DFT results

We ran HSE06 on Tl2MnGeTe4 (I-42m) and found that its shear modulus (Hill average) is 10.92 GPa, its Young's modulus (Hill average) is 27.98 GPa, its largest spin moment on one atom is 4.628 μB, its Poisson's ratio (Hill average) is 0.281, its longitudinal speed of sound in a polycrystal is 2.308 km/s and its transverse speed of sound in a polycrystal is 1.275 km/s.
When Sc5PdAl4 (No. 123) is calculated with r2SCAN, the shear modulus (Hill average) is 39.98 GPa, the Young's modulus (Hill average) is 104.1 GPa, the elastic constant C11 is 105.9 GPa, the elastic constant C12 is 84.50 GPa, the elastic constant C13 is 74.59 GPa and the elastic constant C33 is 109.9 GPa.
When Mg3La3Pt2Ni (No. 189) is calculated with PET-OMat-S (machine-learned potential), the shear modulus (Hill average) is 21.84 GPa, the Young's modulus (Hill average) is 58.86 GPa, the elastic constant C11 is 83.39 GPa, the elastic constant C12 is 44.83 GPa, the elastic constant C13 is 58.61 GPa and the elastic constant C33 is 94.98 GPa.
When YLuLa2O6 (No. 164) is calculated with MACE-MPA-0 (machine-learned potential), the shear modulus (Hill average) is 31.81 GPa, the Young's modulus (Hill average) is 87.13 GPa, the elastic constant C11 is 178.1 GPa, the elastic constant C12 is 142.8 GPa, the elastic constant C13 is 63.03 GPa and the elastic constant C33 is 143.7 GPa.